Computed values

β-Si3N4 (P63/m), Si on N's site next to interstitial H, charge +1, spin 1/2, on the N site with 3 Si at a mean 1.74 Å, about Cs symmetry, nucleus: N with 3 Si at 1.75 to 1.77 Å, 2.57 Å from the atom with the most spin, mean of 2 alike; r²SCAN on HSE06 geometries (remark: this charge is never the stable one); e²Qq/h (¹⁴N): -1.82 MHz; local spin population from Voronoi analysis: 0.125 electrons